First-principles data

crystal  system  method  N adsorption energy (RPBE) [eV]
base-centered orthorhombic (BCO) TiNi  (010) surface plane  RPBE  -1.30